Calculated properties

[r²SCAN] BiSbSeTe₂, 2D form, in-plane uniaxial ε = +1.5%, ⊥ shortest lattice translation: ionisation energy = 5.37 eV
[GGA-PBEsol] TlF, 2D form: ionisation energy = 5.80 eV
[GGA-PBE] ordered Mo₀.₅W₀.₅S₂, 2D form, ε_biax = +6% in plane: ionisation energy = 5.56 eV
[HSE] ZrSSe, 2D form (remark: doubtful): ionisation energy = 6.33 eV
[GGA-PBE] GaAsP2, sheet, +1.5% uniaxial strain along a shortest lattice vector, other dimensions held (remark: doubtful): ionisation energy = 5.68 eV
[LAK] WSe₂, 2D form: ionisation energy = 5.27 eV
[r²SCAN] MoSeTe, sheet (remark: doubtful): ionisation energy = 5.74 eV
[rVV10] NiCl₂, 2D form: ionisation energy = 6.82 eV
[r²SCAN] SnSSe, 2D form (remark: doubtful): ionisation energy = 6.24 eV
[RPBE] ordered Cd₀.₇₅Zn₀.₂₅I₂, 2D form: ionisation energy = 5.99 eV
[PW91] ordered W₀.₅Mo₀.₅O₃, 2D form, uniaxial strain of +1.2% parallel to the shortest primitive vector (remark: doubtful): ionisation energy = 7.96 eV
[GGA-PBEsol] CdI₂, 2D form, ε_biax = +1.5% in plane: ionisation energy = 6.39 eV
[GGA-PBEsol] PbSeO₃, 2D form, ε_biax = -0.75% in plane: ionisation energy = 5.98 eV
[r²SCAN] WSeTe, 2D form: ionisation energy = 5.02 eV
[r²SCAN] InS, 2D form: ionisation energy = 6.64 eV
[HSE06+D3(BJ)] ordered In₀.₅Ga₀.₅Se, 2D form, uniaxial strain of +1.6% in the sheet plane, transverse to the shortest primitive vector, no Poisson relaxation (remark: doubtful: the step to a band edge, which was taken from another method's bands, may not hold here): ionisation energy = 6.30 eV
[HSE06@PBE] BP, 2D form: ionisation energy = 5.36 eV
[vdW-DF2] NiClI, 2D form (remark: doubtful): ionisation energy = 6.61 eV
[r²SCAN] Bi₂S₃, 2D form, ε_biax = -1% in plane: ionisation energy = 6.12 eV
[r²SCAN] WMoSe4, sheet: ionisation energy = 5.45 eV
[LDA] ZnCd₂Cl₆, 2D form, ε_biax = +2.4% in plane: ionisation energy = 8.03 eV
[PBE0@PBE] ZrSe2, sheet, -2.4% uniaxial strain along a shortest lattice vector: ionisation energy = 6.07 eV
[GGA-PBEsol] Ge₂PBr, 2D form, ε_biax = -2% in plane: ionisation energy = 5.14 eV
[GGA-PBE] Bi₃SbS₆, 2D form (remark: doubtful): ionisation energy = 6.23 eV
[GGA-PBE] ordered W₀.₅Mo₀.₅Te₂, 2D form: ionisation energy = 4.81 eV
[GGA-PBEsol] GaIn₂S₃, 2D form: ionisation energy = 6.24 eV
[HSE06@PBE] ordered MoSe₁.₇₅S₀.₂₅, 2D form, ε_biax = +2% in plane (remark: doubtful): ionisation energy = 5.46 eV
[r²SCAN] CrVCl₆, 2D form: ionisation energy = 6.61 eV
[PBE+D3] BiTeCl, sheet, +1.6% uniaxial strain along a shortest lattice vector (remark: doubtful): ionisation energy = 6.01 eV
[GGA-PBEsol] BiSbSe₂Te, 2D form: ionisation energy = 5.60 eV
[LDA] Tl₄O₃, 2D form, ε_biax = -2% in plane: ionisation energy = 4.66 eV
[GGA-PBE] ZrSeTe, 2D form (remark: doubtful): ionisation energy = 5.67 eV